| formula | space group | system | method | remark | result |
|---|---|---|---|---|---|
| silyl-transfer reaction MoO2Cl2 + Si2Cl6 → MoO2(SiCl3)Cl + SiCl4 in the gas phase | - | - | PW6B95-D3(BJ)//ωB97X-D3(BJ) | not checked against measurements; a species has a lower, rearranged form | reaction enthalpy at 298 K 26.0 kJ/mol |
| OH-terminated α-Al2O3(0001) with a bridging-OH coverage of 15.3 per nm² | - | reaction O-SiMe2(NMe2)* + H2O → O-SiMe2(OH)* + HNMe2 (co-reactant's ligand exchange; following O-H* + SiMe2(NMe2)2 → O-SiMe2(NMe2)* + HNMe2; the grafted Si is bonded to one O of the surface), surface supercell of 1.37 nm² | transition-state theory on ωB97M-V//r2SCAN+rVV10 | r2SCAN+rVV10 missed its lab check on barriers | log10 of the rate of crossing the barrier in s⁻¹ (from the gas at 1 Torr, per free site, 100 °C) -13.4; log10 of the rate of crossing the barrier in s⁻¹ (from the gas at 1 Torr, per free site, 200 °C) -10.3; log10 of the rate of crossing the barrier in s⁻¹ (from the gas at 1 Torr, per free site, 300 °C) -8.2; log10 of the rate of crossing the barrier in s⁻¹ (from the gas at 1 Torr, per free site, 400 °C) -6.8; log10 of the rate constant of crossing the barrier in s⁻¹ (from the adsorbed state, 100 °C) -10.6; log10 of the rate constant of crossing the barrier in s⁻¹ (from the adsorbed state, 200 °C) -6.0 |
| O-terminated TiN(111) (1 ML of O on the sites of the next N layer, with H on one third of the O atoms) | - | C atom (in C7H18NSi, which has no bond to the surface; bonded to 3 H and Si; C-Si 1.87 Å) of reacted trimethyl(pyrrolidino)silane (turned into C7H18NSi (with H from the slab, with no bond to the surface)), 1.08 nm⁻² coverage | RPBE ΔSCF on r2SCAN+rVV10 geometries | not checked against measurements; an idealized termination; other products may be lower; a charge-transfer final state, so the main line may lie higher | core-level C 1s binding-energy shift (relative to C bonded to 3 H and Si in gaseous SiMe3(NC4H8), after adding the adsorbate-free surface's work function) -0.15 eV |
| 3C-SiC:Te (F-43m, 1.56% of Si sites, [Te] = 7.6×10²⁰ cm⁻³) | - | periodic neutral impurities, r2SCAN lattice of the undoped host, spin-orbit coupling neglected | LAK on r2SCAN geometries | the same calculation in HSE06 missed its lab check | calculated change in the band gap on doping (between the host-like band edges) -0.129 eV |
| amorphous InGaZnO4 capped with amorphous Al2O3 | - | In atom (bonded to 6 O at 2.10 to 2.37 Å; 2.9 Å from the defect's centre; 0.6 Å into the amorphous Al2O3 from the interface) at an O vacancy with added N (charge +2; spin moment 1 μB; 2.5 Å into the amorphous Al2O3 from the interface) in a stack | HSE06 ΔSCF | atoms' shifts narrowly missed their lab check; one small model of the interface; the mean of any spin-split line; includes a wider rearrangement of the stack; atoms move off their sites; the band offset between the layers probably has the wrong sign | core-level In 3d binding-energy shift (relative to the mean line inside the amorphous InGaZnO4 without the defect) 0.88 eV |
| perovskite SrTiO3 with 1 N for O and 1 F for O in 4 formula units | - | lowest arrangement found, stress-free, space group Pm, pseudocubic axes a ≤ b ≤ c | r2SCAN+rVV10 | not checked against measurements; functionals give different space groups | lattice constant a 3.883 Å; lattice constant b 3.896 Å; lattice constant c 3.974 Å; volume per formula unit 60.13 Å³; mean bond angle at the anions that join octahedra 170.3 degrees |
| polar orthorhombic Pca21 phase of HfO2 in which aluminum replaces 6.25% of the cations, filling consecutive cation planes normal to c one at a time, and 1.56% of the oxygen atoms are removed for charge balance | - | fully relaxed Hf30Al2O63 supercell | DFT-LDA | not checked against measurements | lattice constant a 5.167 Å; lattice constant b 4.965 Å; lattice constant c 4.989 Å |
| zinc-blende GaAs | F-43m | Na migration by the interstitial mechanism, path: the lowest for long-range travel, charge +1 | HSE | the same calculation in r2SCAN missed its lab check | migration volume (positive if pressure raises the barrier) 5.5 Å³; slope of the migration barrier with tensile biaxial strain in the (001) plane -28 meV/%; slope of the migration barrier with tensile strain under uniaxial stress along [110] (minimum over orientations) -42 meV/%; slope of the migration barrier with tensile strain under uniaxial stress along [110] (maximum over orientations) 15 meV/% |
| amorphous In-Ga-Zn-O (In:Ga:Zn = 2:1:2) | - | O atom (bonded to 2 In, 1 Ga and 1 Zn at 1.87 to 2.37 Å), pristine, quenched model 4 | r²SCAN | such values missed their lab check; a learned potential made the glass | quadrupole coupling C_Q of ¹⁷O -2.60 MHz; field-gradient asymmetry η 0.45 |
| gaseous NbOBr | - | name: bromooxoniobium | ωB97X-D3(BJ) | - | harmonic wavenumber (mode 1 of 3 in ascending order) 134 cm-1; harmonic wavenumber (mode 2 of 3 in ascending order) 294 cm-1; harmonic wavenumber (mode 3 of 3 in ascending order) 1056 cm-1 |
| Sc-doped wurtzite GaN (41.7% of cations replaced), dopants in full columns along [0001] | - | fully relaxed Ga28Sc20N48 supercell | r2SCAN+rVV10 | this method missed its lab check | optical permittivity perpendicular to c 5.83; optical permittivity along c 5.92 |
| the third transition state in the aqueous cleavage of the Si-O bond of SiF3-OPO(OH)2 (a cluster model of phosphosilicate glass) by HF with H3O⁺ | - | 3 further explicit waters, etchant at 1 mol/L, its parts already together, associative path; at this point: Si-O breaks | ωB97M-V/SMD//B3LYP-D4 | - | Si-O Wiberg bond order (bond to the leaving group) 0.04; intrinsic atomic orbital charge on the central Si 2.07 e; intrinsic atomic orbital charge on the leaving O -0.98 e |
| gas-phase reaction HfF4(OH2) → HfF4 + H2O | - | - | r2SCAN-D4//PBE0-D3(BJ) | not checked against measurements | bond dissociation enthalpy at 298 K 72.6 kJ/mol |
| Al adlayer on the Ir(211) surface | - | A = 1.09 nm² | rev-vdW-DF2 | - | work function (16.4 per nm²) 4.73 eV; mean Bader charge per adsorbate (16.4 per nm²) 1.03 e |
| the gas-phase dissociation YH(OMe)2 → YH(OMe) + OCH3 | - | - | ωB97M-V//ωB97X-D3(BJ) | not checked against measurements | bond dissociation energy at 0 K 4.96 eV |
| the aqueous conversion of [Ca(NH3)(H2O)7]²⁺ (square antiprismatic, singlet) to [Ca(NH3)(H2O)6]²⁺ (capped octahedral, singlet) | - | balanced by liquid water | LC-ωPBE-D3(BJ)/SMD//B3LYP-D4 with no outer waters | not checked against measurements | standard Gibbs energy change at 25 °C -1.6 kJ/mol |
| TaBr5* + AlH2* -> TaBr4* + AlH2Br* on Al-terminated Al3Ta (110) | - | - | r2SCAN+rVV10//rev-vdW-DF2 | the same calculation in rev-vdW-DF2 missed its lab check; only an estimate, as no saddle converged | activation barrier from the separately adsorbed reactants 0.07 eV |
| gas-phase dissociation Si(OH)(OtBu)⁺ → Si(OH) + OtBu⁺ (rearranged) | - | - | ωB97M-V//ωB97X-D3(BJ) | not checked against measurements | dissociation energy at 0 K 2.27 eV |
| gas-phase dissociative ionization e⁻ + MoO2Cl(OMe) → MoOCl(OMe)⁺ + O + 2 e⁻ | - | - | B2GP-PLYP-D3(BJ)//ωB97X-D3(BJ) | not checked against measurements | thermochemical threshold energy at 0 K 14.60 eV |
| clean Si(001)-2×1 | - | reaction GeH4(g) → GeH3* + H* (dissociative adsorption) at neighbouring atoms of two dimers in one row (bare Si and bare Si), 2.36 nm² cell | r2SCAN+rVV10 | not checked against measurements; other bonds change too; the product isn't quite the equation's | reaction energy (from the separated reactants to the product) -1.84 eV |
| amorphous TiO2 with 4.1 OH per nm² | - | reaction [C2H3O2]* + TiCl4 → Cl* + [C2H3O2]TiCl3* at a full inhibitor layer of acetic acid (bound by AcOH + OH* → C2H3O2* + H2O; 4.1 per nm²), less one molecule per cell,, 1.46 nm² cell | ωB97M-V//r2SCAN+rVV10 | not checked against measurements; one patch of a glass that a learned potential made | transition-state energy (relative to the separated reactants) 0.35 eV; activation barrier (from the adsorbed state) 1.18 eV; reaction energy (from the separated reactants to the adsorbed products) -0.70 eV |
| reaction Cu(hfac)2* + H* → Cu(hfac)* + Hhfac* on Al-terminated θ-CuAl2(001) | - | Hhfac: hexafluoroacetylacetone (enol), hfac: hexafluoroacetylacetonate | harmonic transition-state theory on rev-vdW-DF2 | this method missed its lab check on barriers | log10 of the forward rate constant in s⁻¹ (200 °C, per site at unit coverages) 0.0; log10 of the forward rate constant in s⁻¹ (300 °C, per site at unit coverages) 2.2; log10 of the forward rate constant in s⁻¹ (400 °C, per site at unit coverages) 3.8; log10 of the backward rate constant in s⁻¹ (300 °C, per site at unit coverages) -1.4 |
| isolated slab with 6 metal-atom layers built from bulk ferroelectric Pca21 Hf0.5Zr0.5O2 in the (100) orientation | - | clean slab, biaxial strain of +1.5%, polar axis along c, alternating Hf/Zr layers | r2SCAN on r2SCAN+rVV10 geometries | not checked against measurements; it may have no barrier to the lower form; only metastable | surface energy (mean of both faces, relative to the equally strained crystal) 1.59 J/m2; energy relative to the bulk monoclinic (P21/c) phase without strain 502.8 meV per cation; vacuum level at the polarization's positive face minus that at its negative face -0.17 eV |
| Y-doped polar orthorhombic HfO2 (Pca2₁) with Y on 12.5% of cation sites and charge-compensating vacancies on 3.12% of O sites | - | coherently strained (111) film, 0% biaxial, disorder represented by one Hf28Y4O62 quasirandom cell, single ferroelectric domain, 1-axis long, 3-axis parallel to the fluorite-referenced polarization | r²SCAN | not checked against measurements | elastic constant C11 339 GPa; elastic constant C22 384 GPa; elastic constant C33 389 GPa; elastic constant C23 130 GPa; elastic constant C13 109 GPa; elastic constant C12 139 GPa |
| SiBr2Cl2_ads → SiBr2Cl_ads + Cl_ads on silicon-terminated tetragonal MoSi2(112) | - | - | harmonic transition-state theory on rev-vdW-DF2 | this method missed its lab check on barriers | log10 of the forward rate constant in s⁻¹ (200 °C) 6.6; log10 of the forward rate constant in s⁻¹ (300 °C) 7.9; log10 of the forward rate constant in s⁻¹ (400 °C) 8.7; log10 of the backward rate constant in s⁻¹ (300 °C, per site at unit coverages) -5.5; log10 of the reaction probability per collision from the gas (300 °C) -5.2 |
| bare (110) face of tungsten | - | reaction C6H6N* + H2 → aniline + H* at a full inhibitor layer of aniline (bound by aniline → C6H6N* + ½ H2; 2.0 per nm²), 1.48 nm² surface unit cell, gas-phase pressure of 10 Pa | transition-state theory on r2SCAN+rVV10 | this method missed its lab check on layers' densities and losses | Arrhenius activation energy of desorption of the gaseous product (250 °C) 3.23 eV; log10 of the prefactor of desorption of the gaseous product in s⁻¹ (250 °C) 20.3; log10 of the rate constant of desorption of the gaseous product in s⁻¹ (250 °C) -10.8 |
| InGaZnO4 in the amorphous state | - | O atom (bonded to 2 In and 1 Ga; 3.76 Å from the defect) at an O vacancy (charge 0; the missing O was bonded to 2 In and 2 Zn; nearest metals In at 1.7 Å, Zn at 1.8 Å, In at 2.4 Å, Ga at 3.0 Å and Zn at 3.5 Å) | r²SCAN | such values missed their lab check; a learned potential made the glass; includes a lasting rearrangement of the glass | quadrupole coupling C_Q of ¹⁷O 4.93 MHz; field-gradient asymmetry η 0.32 |
| solid C8H20GeN2O2 (SMILES CN(C)CC[O][Ge][O]CCN(C)C) | - | molecular solid, space group P212121, 8 formula units in the primitive cell | rev-vdW-DF2 | - | density 1.437 g/cm³; shortest lattice constant 10.198 Å; middle lattice constant 11.213 Å; longest lattice constant 20.117 Å |
| the reaction CNH* → NH* + C* on Ru(0001) | - | - | rev-vdW-DF2 | - | C-N distance in the transition state (breaking bond) 1.86 Å; magnitude of the transition state's imaginary frequency (rigid slab) 357 cm-1; net Bader charge on the adsorbate in the transition state -0.99 e; zero-point correction to the forward barrier -0.05 eV |
| decomposition of adsorbed CCHCHCHCHC to adsorbed CCHCHCHCC and adsorbed H on silicon-terminated TiSi(210) (indexed with b < c < a) | - | - | r2SCAN+rVV10//rev-vdW-DF2 | the same calculation in rev-vdW-DF2 missed its lab check | activation barrier from the adsorbed reactant 1.43 eV |
| wurtzite GaN carrying Be on the cation sublattice at 4.17% site occupancy and O on the anion sublattice at 4.17% site occupancy | - | fully relaxed, one Ga46Be2N46O2 SQS, lowest unconstrained polarization switching pathway found for 48 f.u. | r2SCAN+rVV10 | not checked against measurements | switching barrier 116.0 meV per formula unit |
| EtI adsorbed on β-Si3N4(0001) with 6.0 NH2 and 6.0 NH per nm² | - | non-dissociative adsorption, θ = 0.67 nm⁻² | r2SCAN+rVV10 | - | net Bader charge on the adsorbate -0.01 e; vacuum level shift on adsorption 0.28 eV |